Formula, Space group, Theory, Result
CeSF, P4/nmm, r²SCAN, spin splitting between the valence band edges 1.58 eV; CBM offset between the two spin channels 0.22 eV
MgRhF6, "P312, trigonal", r²SCAN, nearest-neighbour Rh–F distance 1.92 Å; nearest-neighbour Mg–F distance 2.00 Å